PBEsol gives monoclinic FFeO3Se (P2_1/c) (remark: not the ground state) a computed widest gap in the density of states around EF of 0.577 eV and a computed energy separation between the highest filled and lowest empty states of 0.577 eV.
PBEsol gives tetragonal InIr2W (P4/mmm) a density of electronic states g(E) within roughly 0.4 eV on either side of the Fermi level of 0.474 states/eV per atom.
r2SCAN predicts that the V_Hf[0] defect in a sheet of Hf2Te6Ti (27-atom host supercell) (remark: doubtful) has a density of electronic states g(E) within roughly 0.4 eV on either side of the Fermi level of 0.397 states/eV per atom.
r2SCAN gives monoclinic AsPd3Se (C2/m) an atomic volume of 17.9 Å3/atom.
optB88-vdW predicts that orthorhombic CGe4La4NSc4 (Cmmm) (remark: doubtful: it includes the strain energy of another functional's geometry) has a La2Sc2Ge2N–La2Sc2Ge2C mixing energy (I4/mmm endmembers as reference) of -3.541 meV/atom.
HSE06 gives monoclinic As2O8SrZr (C2/m) an atomic volume of 15.2 Å3/atom.
PBEsol predicts that the (100) tetragonal BaBiFS2 surface (P4/nmm) (thickness t = 10.5 Å) has a γ_surf of 0.54 J/m^2.
BLYP predicts that the (10-10) hexagonal BaRh2Sn surface (P6_3/mmc) (thickness t = 7.9 Å) (remark: doubtful) has a density of electronic states g(E) within roughly 0.2 eV on either side of the Fermi level of 0.882 states/eV per atom.